Simulation summary

Crystal	Space group	System	Functional	Remark	Result
rutile GeO$_{2}$	P4$_{2}$/mnm, no. 136	complex of silicon incorporated on the germanium sublattice and gallium incorporated on the germanium sublattice (Si$_{Ge}$–Ga$_{Ge}$), most stable geometry for each charge state	DFT-r2SCAN	not checked against measurements	relaxation volume (charge -1, Fermi level at the valence band top) -1.8 Å³; relaxation volume (charge -1, Fermi level at the conduction band bottom) -10.0 Å³; slope of the formation energy with tensile biaxial strain in the (001) plane (charge -1, Fermi level at the valence band top) 24 meV/%; slope of the formation energy with tensile strain under uniaxial stress along [100] (charge -1, Fermi level at the valence band top) 6 meV/%
amorphous In-Ga-Zn oxide (In:Ga:Zn = 2:1:2)	-	O atom (bonded to 4 Zn; to 3 Zn without the defect; 3.98 Å from the defect) at interstitial H (charge -1; as a hydroxyl; nearest metals Zn at 2.6 Å, In at 2.6 Å, In at 2.9 Å, In at 2.9 Å and In at 3.0 Å)	LAK on r²SCAN geometries	such values missed their lab check; a learned potential made the glass; it may ionize in a larger cell; metals trap two of the electrons, and in HSE06 such forms are almost never as stable as charge +1	quadrupole coupling C_Q of ¹⁷O 3.23 MHz
beta-Ga$_{2}$O$_{3}$	C2/m, no. 12	complex of magnesium incorporated on the gallium sublattice and magnesium incorporated on the gallium sublattice (Mg$_{Ga}$–Mg$_{Ga}$), charge +1, spin 3/2, on the Ga site with 6 O at a mean 2.00 Å and the Ga site with 6 O at a mean 2.00 Å, about C1 symmetry, nucleus: Ga with 4 O at 1.81 to 1.91 Å, 3.63 Å from the atom with the most spin	DFT-HSE06	the isotropic part lacks core polarization	principal ⁶⁹Ga hyperfine value (smallest in size) -25.4 MHz; principal ⁶⁹Ga hyperfine value (middle in size) -27.1 MHz; principal ⁶⁹Ga hyperfine value (largest in size) -28.2 MHz
the product complex of the gas-phase ligand exchange Mo(CH3)Cl4 + Al(CH3)3 → Mo(CH3)2Cl3 + Al(CH3)2Cl	-	doublet	ωB97M-V//ωB97X-D3(BJ)	not checked against measurements	enthalpy at 298 K relative to the separated reactants -157.2 kJ/mol
AlCl3 adsorbed on Al-terminated Al3Ti(110) precovered with 15.0 F per nm²	-	1.4 nm² of surface per periodic cell	optB88-vdW//rev-vdW-DF2	the same calculation in rev-vdW-DF2 missed its lab check on clean surfaces; the surface itself rearranges; the layer rearranges into a lower form than its reference; an adsorbed state may be short-lived; may include a further rebuilding of the surface	adsorption energy (negative if bound) -1.27 eV
4H-SiC	-	complex of magnesium incorporated on the silicon sublattice and magnesium incorporated on the silicon sublattice (Mg$_{Si}$–Mg$_{Si}$), 4H polytype, charge +1, spin 5/2, on the hexagonal site of Si and the quasi-cubic site of Si, about Cs symmetry, nucleus: C with 2 Si at 1.81 to 1.82 Å and 2 Mg at 2.06 to 2.08 Å, with the most spin	r²SCAN on HSE06 geometries	in a test radical the isotropic part was over 25% off the all-electron value	isotropic ¹³C hyperfine coupling a 18.4 MHz; axial ¹³C hyperfine coupling b (A∥ = a + 2b) 10.1 MHz
tetragonal SnO	-	copper in an interstitial position (Cu$_{i}$)	DD-RSH-CAM + a hydrogenic model with r²SCAN's band mass	an unsure finite-size correction; a lower state may be missing; less sure for a partly filled d or f shell; the host's gap may be too wide; this method missed its lab check	transition level above valence band (+1/0) 0.55 eV
iPrOH adsorbed on hydroxylated monoclinic HfO2(-111), with 2.3 terminal OH, 2.3 bridging OH and 2.3 H2O per nm²	-	molecular adsorption, coverage 0.76 nm⁻²	RPBE-D3//r²SCAN+rVV10	not checked against measurements	adsorption energy (negative if bound) -0.99 eV
second intermediate in the aqueous cleavage of the In-O bond of In(OH)2(H2O)-OSi(OH)3 (a cluster model of a silicate of In) by HF with H3O⁺	-	3 further explicit waters, etchant at 1 mol/L, its parts already together, a path on which the metal first binds the new group; at this point: with the bond whole and a new group other than water on the metal	B3LYP-D4/C-PCM	-	In-O distance (bond to the leaving group) 2.294 Å; In-F distance (new bond) 2.076 Å; angle between the new bond and the bond to the leaving group 87 degrees
α-cristobalite SiO$_{2}$(101) with 4.9 single Si-OH groups per nm²	-	reaction O-AlMe2* + O3 → O-AlMe(OOOMe)* (oxidant's insertion; following O-H* + AlMe3 → O-AlMe2* + CH4; the grafted Al is bonded to one O and one OH of the surface), slab model with a 1.63 nm² lateral cell	r²SCAN+rVV10	not checked against measurements; a barrierless path may exist; a lower path may exist; one determinant describes ozone poorly	transition-state energy (relative to the separated reactants) -0.86 eV; reverse barrier 2.39 eV
the reaction RuCl2* → RuCl* + Cl* on Ru/Si-terminated CsCl-type RuSi(110) precovered with 14.4 Si per nm²	-	0.97 nm² cell	optB88-vdW//rev-vdW-DF2	the same calculation in rev-vdW-DF2 missed its lab check on clean surfaces' barriers; the surface itself rearranges; an adsorbed state may be short-lived; the saddle has no imaginary mode on a rigid slab; a lower path, on which other bonds change too, may exist	activation barrier from the adsorbed reactant 0.45 eV
amorphous gallium zinc oxide with an atomic Ga:Zn ratio of 5:1	-	Ga atom (neighbours O at 1.82, 1.86 and 1.87 Å; nearest metal Ga at 3.13 Å; 1.76 Å from the defect) with the most spin in its sphere at an O vacancy with one H 2.3 Å away (charge 0; as H on metal; the missing O was bonded to 3 Ga; the metals nearest to the vacant site are Ga at 1.8 Å, Ga at 2.0 Å, Ga at 2.2 Å, Ga at 3.1 Å and Zn at 3.4 Å)	LAK on r²SCAN geometries	not checked against measurements; a learned potential made the glass; the isotropic part lacks core polarization; this form is never the stable one in HSE06	isotropic ⁶⁹Ga hyperfine coupling 1999 MHz; principal ⁶⁹Ga hyperfine value (smallest in size) 1919 MHz; principal ⁶⁹Ga hyperfine value (middle in size) 1920 MHz; principal ⁶⁹Ga hyperfine value (largest in size) 2158 MHz
bilayer of GaSe-type In2SeTe (Se-In-In-Te from the bottom) in AbbA CbbC stacking	-	stacking listed bottom to top, anions in uppercase	rev-vdW-DF2 with spin-orbit coupling	not checked against measurements	valence band maximum relative to the vacuum above (at Γ) -5.035 eV; share of the valence band maximum on layer 1 from the bottom 99 %; share of the valence band maximum on layer 2 from the bottom 1 %; conduction band minimum relative to the vacuum above (at Γ) -4.525 eV; share of the conduction band minimum on layer 1 from the bottom 37 %; share of the conduction band minimum on layer 2 from the bottom 63 %
amorphous indium zinc oxide with an atomic In:Zn ratio of 1:2	-	H atom (of a hydroxyl; nearest O at 0.966 and 2.50 Å; its O has Zn at 2.05 Å (which has 5 O), In at 2.17 Å (6 O), Zn at 2.38 Å (5 O)) at interstitial H (charge -1; as a hydroxyl; nearest metals Zn at 2.5 Å, In at 2.8 Å, Zn at 2.9 Å, Zn at 3.1 Å and In at 3.1 Å)	DFT-r2SCAN	such values missed their lab check, which had only other elements; a learned potential made the glass; it may ionize in a larger cell; metals trap two of the electrons, and in HSE06 such forms are almost never as stable as charge +1	quadrupole coupling C_Q of ²H 0.302 MHz; field-gradient asymmetry η 0.02
CoSi$_{2}$	Fm$\bar{3}$m, no. 225	interstitial hydrogen diffusion, tunneling neglected	r²SCAN + harmonic transition-state theory	not checked against measurements	ratio of deuterium's diffusivity to hydrogen's (100 °C) 0.62; ratio of deuterium's diffusivity to hydrogen's (400 °C) 0.67; ratio of deuterium's diffusivity to hydrogen's (800 °C) 0.69
SiCl$_{4}$ adsorbed on Si-terminated ZrSi$_{2}$(021) (c < a < b)	-	-	optB88-vdW//rev-vdW-DF2	the same calculation in rev-vdW-DF2 missed its lab check	adsorption energy (negative if bound) -0.47 eV; formation energy (against HCl(g), SiH4(g) and H2(g)) -3.73 eV